DFT results

formula & system & functional & remark & result \\
\hline
the gas-phase dissociation SnH2(SiH3)⁺ → SnH(SiH3) + H⁺ & - & ωB97M-V//ωB97X-D3(BJ) & not checked against measurements & ΔE of dissociation at 0 K 8.46 eV \\
HF₂⁻-induced splitting of Hf(OH)₃-OHf(OH)₃ (HfO₂ model cluster) at its Hf–O bond under aqueous conditions & 1 further explicit water, etchant at 1 mol/L, a path on which the metal first binds the new group & LC-ωPBE-D3(BJ)/SMD//B3LYP-D4 & this method missed its lab check; includes the metal's uptake of water; the metal may hold too few waters; with so few waters the separated reactants lie too high, so the etchant seems too reactive; forms with a further bridge, which can be much lower, were left out & ΔG(TS4) vs. separated reactants (Hf–O cleavage, 25 °C) -74.0 kJ/mol; ΔG of the product complex vs. separated reactants (25 °C) -86.2 kJ/mol \\
gaseous SiF(OMe) & name: fluoro(methoxo)silicon & B2GP-PLYP-D3(BJ)//ωB97X-D3(BJ) & not checked against measurements; the ion is at best metastable & adiabatic electron affinity (EA_a) -0.07 eV; anion vertical detachment energy 0.29 eV \\
(2×1) Si(100) with F on every dimer atom, one each & etch step (*Si)2(*SiF)Si• + ClF3(g) → (*Si)2(*SiF)SiF + ClF2(g) (the dangling bond taking F from ClF3), periodic surface cell, 1.18 nm² in area & HSE06-D3(BJ)//r2SCAN+rVV10 with a ωB97M-V cluster correction & not checked against measurements; other bonds change too & final-state energy before desorption, relative to the separated reactants -6.26 eV \\
the gas-phase dissociative ionization e⁻ + SiMe2(OMe)2 → SiMe2(OMe)⁺ + OCH3 + 2 e⁻ & - & B2GP-PLYP-D3(BJ)//ωB97X-D3(BJ) & not checked against measurements & thermochemical reaction threshold ΔE(0 K) 11.09 eV \\
gas-phase dissociative ionization e⁻ + ZnEt2(NMe3) → ZnEt2⁺ + NMe3 + 2 e⁻ & - & r2SCAN-D4//ωB97X-D3(BJ) & not checked against measurements & thermochemical reaction threshold ΔE(0 K) 8.26 eV \\
InGaZnO₄ in the amorphous state & metal with the most spin at an O vacancy holding two H (charge +1; with a neutral H atom or a hole on O) & LAK on r2SCAN geometries & not checked against measurements; a learned potential made the glass; the isotropic part lacks core polarization; such forms are almost never the stable ones; some sites aren't minima in HSE06; most sites ionize in HSE06 & isotropic ⁶⁷Zn hyperfine coupling (mean over 5 sites where that is Zn) -63.0 MHz; isotropic ⁶⁷Zn hyperfine coupling (lowest of 5 sites where that is Zn) -88.0 MHz; isotropic ⁶⁷Zn hyperfine coupling (highest of 5 sites where that is Zn) -50.0 MHz; scatter (1σ) of the isotropic ⁶⁷Zn hyperfine coupling (over 5 sites where that is Zn) 15 MHz \\
a-TiO₂ (4.1 OH/nm²) & reaction C2H3O2* + H2 → AcOH + H* at a full inhibitor layer of acetic acid (bound by AcOH + OH* → C2H3O2* + H2O; 4.1 per nm²), supercell area 1.46 nm², p_gas = 10 Pa & transition-state theory on optB88-vdW//r2SCAN+rVV10 & r2SCAN+rVV10 missed its lab check on layers' densities and losses; a higher saddle may lie on the way; one patch of a glass that a learned potential made; the loss may only thin the layer & log₁₀ of the net reaction rate per surface site (s⁻¹) at 150 °C, side reactions ignored -21.2; log₁₀ of the net reaction rate per surface site (s⁻¹) at 250 °C, side reactions ignored -15.7; log₁₀ of the net reaction rate per surface site (s⁻¹) at 350 °C, side reactions ignored -11.9; log₁₀ of the net reaction rate per surface site (s⁻¹) at 450 °C, side reactions ignored -9.3 \\